Computed values

CuAgP4 (P-1), temperature: 600, bands: hse06, carriers: holes, doping: 19
functional: phonons at Γ and the response to a field (r2SCAN)
static permittivity entered in the AMSET transport calculation: 14.4
effective phonon energy for polar optical scattering: 15 meV

LiZr2Rh2CuPbSn (R3m), temperature: 600, bands: hse06, carriers: holes, doping: 19
functional: phonons at Γ and the response to a field (r2SCAN+rVV10)
static permittivity entered in the AMSET transport calculation: 39.4
effective phonon energy for polar optical scattering: 20 meV

Y3Au3BiSb3 (R3c), temperature: 300, bands: hse06, carriers: holes, doping: 19
functional: phonons at Γ and the response to a field (r2SCAN+rVV10)
static permittivity entered in the AMSET transport calculation: 31.6
effective phonon energy for polar optical scattering: 14 meV

Ti₂Cu₇NaSe₈ (P-4m2), temperature: 300, bands: hse06, carriers: electrons, doping: 19
functional: phonons at Γ and the response to a field (r2SCAN)
static permittivity entered in the AMSET transport calculation: 8.8
effective phonon energy for polar optical scattering: 26 meV

Ga2Te5 (Pnnm)
functional: phonons at Γ and the response to a field (r2SCAN+rVV10)
static permittivity entered in the AMSET transport calculation: 28.5
effective phonon energy for polar optical scattering: 16 meV

PtGeTe (P2₁3), temperature: 300, bands: hse06, carriers: holes, doping: 19
functional: phonons at Γ and the response to a field (r2SCAN+rVV10)
static permittivity entered in the AMSET transport calculation: 32.0
effective phonon energy for polar optical scattering: 24 meV

NiCd₂O₄ (C2/m), temperature: 600, bands: hse06, carriers: holes, doping: 19
functional: phonons at Γ and the response to a field (r2SCAN+U)
static permittivity entered in the AMSET transport calculation: 15.2
effective phonon energy for polar optical scattering: 32 meV

Nb₃Bi₂Te₅ (I-43m), temperature: 600, bands: hse06, carriers: holes, doping: 19
functional: phonons at Γ and the response to a field (r2SCAN)
static permittivity entered in the AMSET transport calculation: 28.0
effective phonon energy for polar optical scattering: 19 meV

CuAu-type InAgS₂, temperature: 600, bands: hse06, carriers: holes, doping: 19
functional: phonons at Γ and the response to a field (r2SCAN+rVV10)
static permittivity entered in the AMSET transport calculation: 9.7
effective phonon energy for polar optical scattering: 34 meV

CdSb₂ (P2₁/c)
functional: phonons at Γ and the response to a field (r2SCAN+rVV10)
static permittivity entered in the AMSET transport calculation: 15.5
effective phonon energy for polar optical scattering: 11 meV

BiSbTe₃ (R3m)
functional: phonons at Γ and the response to a field (r2SCAN+rVV10)
static permittivity entered in the AMSET transport calculation: 104.4
effective phonon energy for polar optical scattering: 17 meV

TaCoSi (F-43m), temperature: 600, bands: hse06, carriers: holes, doping: 19
functional: phonons at Γ and the response to a field (r2SCAN)
static permittivity entered in the AMSET transport calculation: 27.4
effective phonon energy for polar optical scattering: 45 meV

AlGa₁₂InN₁₄ (R3)
functional: phonons at Γ and the response to a field (r2SCAN)
static permittivity entered in the AMSET transport calculation: 10.0
effective phonon energy for polar optical scattering: 89 meV

HgMg₂Te₃ (I-4m2), temperature: 900, bands: hse06, carriers: holes, doping: 19
functional: phonons at Γ and the response to a field (r2SCAN)
static permittivity entered in the AMSET transport calculation: 11.1
effective phonon energy for polar optical scattering: 15 meV

MoCu₂O₄ (P2/c), temperature: 900, bands: hse06, carriers: electrons, doping: 19
functional: phonons at Γ and the response to a field (r2SCAN+U)
static permittivity entered in the AMSET transport calculation: 11.9
effective phonon energy for polar optical scattering: 51 meV

GaNaSb₄ (Pnma), temperature: 600, bands: hse06, carriers: electrons, doping: 19
functional: phonons at Γ and the response to a field (r2SCAN+rVV10)
static permittivity entered in the AMSET transport calculation: 18.7
effective phonon energy for polar optical scattering: 14 meV

CuIn3Se5 (P1)
functional: phonons at Γ and the response to a field (r2SCAN+rVV10)
static permittivity entered in the AMSET transport calculation: 11.8
effective phonon energy for polar optical scattering: 22 meV

SnHgBaP₂ (Cc), temperature: 600, bands: hse06, carriers: holes, doping: 19
functional: phonons at Γ and the response to a field (r2SCAN)
static permittivity entered in the AMSET transport calculation: 22.4
effective phonon energy for polar optical scattering: 20 meV

Cd₂BiSbI₄ (R3m), temperature: 600, bands: hse06, carriers: electrons, doping: 19
functional: phonons at Γ and the response to a field (r2SCAN+rVV10)
static permittivity entered in the AMSET transport calculation: 11.2
effective phonon energy for polar optical scattering: 14 meV

PbCsSb (P3m1), temperature: 600, bands: hse06, carriers: holes, doping: 19
functional: phonons at Γ and the response to a field (r2SCAN+rVV10)
static permittivity entered in the AMSET transport calculation: 14.2
effective phonon energy for polar optical scattering: 11 meV

half-Heusler PbPdZr (F-43m), temperature: 900, bands: hse06, carriers: electrons, doping: 19
functional: phonons at Γ and the response to a field (r2SCAN)
static permittivity entered in the AMSET transport calculation: 24.8
effective phonon energy for polar optical scattering: 25 meV

Sc₂Y₂Te₃Se₂S₂ (P-1), temperature: 600, bands: hse06, carriers: holes, doping: 19
functional: phonons at Γ and the response to a field (r2SCAN)
static permittivity entered in the AMSET transport calculation: 32.1
effective phonon energy for polar optical scattering: 29 meV

AuAlTe2 (I-42d), temperature: 600, bands: hse06, carriers: electrons, doping: 19
functional: phonons at Γ and the response to a field (r2SCAN+rVV10)
static permittivity entered in the AMSET transport calculation: 13.7
effective phonon energy for polar optical scattering: 12 meV

SnSe₂ (Fd-3m), temperature: 900, bands: hse06, carriers: holes, doping: 19
functional: phonons at Γ and the response to a field (r2SCAN)
static permittivity entered in the AMSET transport calculation: 15.4
effective phonon energy for polar optical scattering: 23 meV

Au₃Zn₂CuSi₂Te₈ (P-4)
functional: phonons at Γ and the response to a field (r2SCAN)
static permittivity entered in the AMSET transport calculation: 16.6
effective phonon energy for polar optical scattering: 12 meV

MgSb₂ (I4₁22), temperature: 300, bands: hse06, carriers: electrons, doping: 19
functional: phonons at Γ and the response to a field (r2SCAN+rVV10)
static permittivity entered in the AMSET transport calculation: 17.7
effective phonon energy for polar optical scattering: 18 meV

Cu₃CsO₂ (P-3m1), temperature: 900, bands: hse06, carriers: electrons, doping: 19
functional: phonons at Γ and the response to a field (r2SCAN+U)
static permittivity entered in the AMSET transport calculation: 7.7
effective phonon energy for polar optical scattering: 11 meV

rhombohedral GeTe, temperature: 300, bands: hse06, carriers: electrons, doping: 19
functional: phonons at Γ and the response to a field (r2SCAN+rVV10)
static permittivity entered in the AMSET transport calculation: 81.5
effective phonon energy for polar optical scattering: 20 meV

YScTe2SeS (P1), temperature: 600, bands: hse06, carriers: holes, doping: 19
functional: phonons at Γ and the response to a field (r2SCAN)
static permittivity entered in the AMSET transport calculation: 42.2
effective phonon energy for polar optical scattering: 26 meV

Cd2Se3S (Pc)
functional: phonons at Γ and the response to a field (r2SCAN+rVV10)
static permittivity entered in the AMSET transport calculation: 15.0
effective phonon energy for polar optical scattering: 19 meV

NaMoO2 (P-1), temperature: 900, bands: hse06, carriers: electrons, doping: 19
functional: phonons at Γ and the response to a field (r2SCAN)
static permittivity entered in the AMSET transport calculation: 12.6
effective phonon energy for polar optical scattering: 57 meV

IrZnIn2 (P42/mnm), temperature: 600, bands: hse06, carriers: holes, doping: 19
functional: phonons at Γ and the response to a field (r2SCAN)
static permittivity entered in the AMSET transport calculation: 27.3
effective phonon energy for polar optical scattering: 21 meV